- Bi2CaMn2 (space group P21/m, no. 11), (001) surface, top layer Bi, then Mn: r²SCAN sphere-integrated magnetisation of the outermost manganese atoms 4.27 μ_B
- EuAl2Ge (space group Pnma), (001) surface, ending in Al over EuGe: r²SCAN sphere-integrated magnetisation of the outermost europium atoms 6.84 μ_B